α-cristobalite SiO2(101) at 4.9 OCH3/nm², etch step (*O)3Si(OCH3) + HF(g) + HF(g) → (*O)3SiF + CH3OH(g) + HF(g) (HF replacing OCH3, with a second HF as the proton's relay), 1.63 nm² surface cell by transition-state theory on r2SCAN+rVV10 (remark: this method missed its lab check on barriers) => log10(k/s⁻¹) for barrier crossing from the adsorbed state at 25 °C -3.8, log10(k/s⁻¹) for barrier crossing from the adsorbed state at 250 °C 2.3, log10(k/s⁻¹) for barrier crossing from the adsorbed state at 600 °C 5.5